Simulation summary

aluminum nitride (AlN), Ca diffusing interstitially, 2+ charge state
functional: RPA+ on HSE06's orbitals
remark: this method missed its lab check
diffusion barrier in the (0 0 1) plane: 0.77 eV